rutile O2V / AM05 / electronic DOS in a window of about ±0.4 eV centered on the Fermi energy: 0.540 states/eV per atom / spin polarization near EF: 68.91 % / max. atomic spin moment ms: 0.978 μ_B
MoNiSi (F-43m) / r2SCAN / electronic DOS in a window of about ±0.4 eV centered on the Fermi energy: 0.585 states/eV per atom / spin polarization near EF: 43.27 % / max. atomic spin moment ms: 1.417 μ_B